Calculated properties

| formula | space group | system | theory | remark | atomic volume [Å3/atom] |
|---|---|---|---|---|---|
| IrCdNaH6 | F-43m, No. 216 | at 2.5 GPa | LDA | - | 9 |
| Pb5S2Se3 | R-3m, No. 166 | - | PBEsol | - | 27 |
| WBaF6 | R-3m, No. 166 | - | optB88-vdW | doubtful: it relaxed to a cell whose proportions differ from the given one's by over 8% | 15 |
| AlLiC2O6 | R-3, No. 148 | - | r²SCAN | - | 9 |
| Cd4CsP2As | P4/mmm, No. 123 | - | SevenNet-0+D3(BJ) (machine-learned potential) | - | 26 |
| InAu3Sc4 | R-3m, No. 166 | +2% biaxial strain in the (10-10) plane | HSE06 | - | 21 |
| Cu2SiS3 | Cmc2_1, No. 36 | - | PET-OMAD-S (machine-learned potential) | - | 17 |
| In3GaSeS3 | Pm | - | r²SCAN | - | 25 |